Calculated properties

We ran r²SCAN+SOC on Rb2KTlBr4 in P2/m and found that its formation energy is -1.8 eV/atom. We ran EAM (force field) on AgAu2 in C2/m (remark: without LO-TO splitting) and found that its highest-frequency Γ mode without LO–TO splitting is 153 1/cm. We ran DFT (LDA) on Tl2Ga2STe3 in P3m1 and found that its lowest Γ-point phonon frequency excluding acoustic modes (imaginary reported as negative) is 17.46 1/cm. When Pb3CdSSe3 in Imm2 (+1% biaxial strain in the (001) plane) is calculated with r²SCAN+rVV10, the lowest Γ-point phonon frequency excluding acoustic modes (imaginary reported as negative) is 18.76 1/cm.